hexagonal nickel bismuth telluride (Ni$_2$BiTe) [P-6m2] / r²SCAN / magnetization M 0.00 Bohr magnetons per atom